Computed values

PBEsol predicts that Ni2GaSi (#123) has a near-Fermi-level density of states (DOS, window half-width ≈ 0.2 eV) of 0.242 states/eV per atom, an average Fermi velocity of 7.751 10⁵ m/s, an arithmetic mean of the Voigt and Reuss shear moduli of 50.40 GPa, a Hill Young's modulus EH of 138.1 GPa, a C11 of 225.6 GPa and a C12 of 165.7 GPa.

HSE12 predicts that Ra2SrSeS2 (#15) has a computed VBM–CBM gap of 3.44 eV.

PBEsol gives Ra2AsPH2 (#6) (remark: doubtful) a static dielectric constant of 16.1.

HSE06 predicts that Al2Se5 (I4/m) (+1% uniaxial strain along [100]) has a computed minimum direct band gap of 2.526 eV.

PET-OMat-S (machine-learned potential) predicts that In3PO7 (R3m) has a lowest ω_opt(Γ) (< 0 if imaginary) of 37.29 cm^-1.

r2SCAN predicts that half-Heusler ScPdBi has a bulk modulus B0 of 96 GPa.

HSE06 predicts that V2PdSi2 (#71) (same cell size and shape as Ti2PdSi2) has a lowest ω_opt(Γ) (< 0 if imaginary) of 103.4 cm^-1.

r2SCAN+D3(BJ) gives K2AuBi (Cmcm) an enthalpy of formation of -0.51 eV per atom.